formula; case; functional; remark; electric quadrupole coupling constant C_Q of the O-17 nucleus [MHz]; quadrupolar asymmetry parameter ηQ
amorphous InGaZnO4 of low density (5.53 g/cm³); O atom (bonded to 1 In, 1 Ga and 2 Zn at 1.91 to 2.24 Å), defect-free, quenched sample 2; r²SCAN; "such values missed their lab check; a learned potential made the glass"; -1.94; 0.55